Simulation summary

At the PET-OMat-S (machine-learned potential) level, the (010) surface of Pb6S5Se in C2/m (6.3 Å film) shows an E_surf of 0.6 J/m^2.
According to SevenNet-0 (machine-learned potential), the (001) facet of ordered Ge0.25Si0.75 in Cmcm, #63 (hydrogen-terminated film, 7.8 Å thick) has a surface formation energy with respect to the bulk and H2 molecules of 0.036 J/m^2.
At the r2SCAN level, the (101) facet of As2Fe2K in I4/mmm, #139 (7.1 Å thick film) shows a mean density of states in a window of roughly ±0.2 eV centred on E_F of 0.607 states/eV per atom, a spin polarization near the Fermi level of -39.58 % and a largest local spin magnetic moment μ_spin of 2.409 μB.
At the PET-OMAD-S (machine-learned potential) level, N4Si2Sn in P21/m, #11 shows a cell volume per atom of 12 Å^3/atom.